{"formula": "bare β-Si3N4(0001)", "case": "reaction ZrCl4 → ZrCl3* + Cl* (dissociative adsorption), in-plane supercell area of 1.50 nm²", "xc": "r²SCAN+rVV10", "remark": "other bonds change too; charges from the smooth valence density", "atoms-in-molecules (Bader) charge on the reacting silicon in the activated complex [e]": 2.84, "atoms-in-molecules (Bader) charge on the reacting nitrogen in the activated complex [e]": -2.11, "atoms-in-molecules (Bader) charge on the reacting zirconium in the activated complex [e]": 2.44, "atoms-in-molecules (Bader) charge on the reacting chlorine in the activated complex [e]": -0.63}
{"formula": "clean platinum (111) surface", "case": "reaction F* + SiMe3* → SiMe3F (ligand's removal by a reducing agent's fragment; following SiMe3F → SiMe3* + F*; the grafted Si is bonded to one Pt of the surface), A = 1.07 nm² per surface cell", "xc": "r²SCAN+rVV10", "remark": "its electronic state is in doubt", "net charge of the reacting Si atom from Bader analysis of the transition state [e]": 2.79, "net charge of the reacting F atom from Bader analysis of the transition state [e]": -0.72}
{"formula": "clean InN(0001)-(2×2) with In adatoms", "case": "reaction SiH2Cl2(g) → SiH2Cl* + Cl* (dissociative adsorption; SiH2Cl goes to the In adatom and Cl to the In rest atom) at an adatom and the nearest rest atom (bare In and bare In), A = 1.30 nm² per surface cell", "xc": "r²SCAN+rVV10", "net charge of the reacting Si atom from Bader analysis of the transition state [e]": 2.58, "net charge of the reacting Cl atom from Bader analysis of the transition state [e]": -0.78}